| crystal | space group | theory | remark | result |
|---|---|---|---|---|
| Ba4Co2AuZn | P-6m2 | DFT-PBEsol | - | DOS near E_F (about ±0.2 eV) 1.071 states/eV per atom; spin polarization P close to the Fermi level -11.03 %; largest atomic spin magnetic moment 0.892 μB |
| Pb3STe2 | P3m1 | DFT (LDA) | doubtful | volume per atom 37.9 A^3/atom |